Simulation summary

| Crystal | Symmetry | System | Theory | Remark | CBM effective mass [m0] |
|---|---|---|---|---|---|
| CS2 | Pbcn | at 1.5 GPa | rVV10 | - | 1.02 |
| CdGeCl6 | R-3 | - | mBEEF | - | 0.59 |
| SnSiO4 | P321 | - | GGA-PBEsol | - | 0.64 |
| Sc2S2Te | I4/mmm | - | r2SCAN-L | doubtful | 0.30 |